First-principles data

## Ca2AuO2I in R-3m, no. 166
r²SCAN results
atomic volume: 21.6 A^3/atom